First-principles data

When [GeOF2]2− in water (trigonal-pyramidal geometry, singlet state) is calculated with ωB97M-V/SMD//B3LYP-D4 with no outer waters, the IAO partial charge of Ge is 0.70 e, the mean IAO partial charge on the F ligands is -0.71 e and the IAO atomic charge of the oxido ligand is -1.28 e.